Calculated properties

Within vdW-DF3-opt2, LaYZn2In2 [P-3m1] (remark: doubtful: it includes the strain energy of another functional's geometry) is found to have a ΔH_f of -0.49 eV per atom.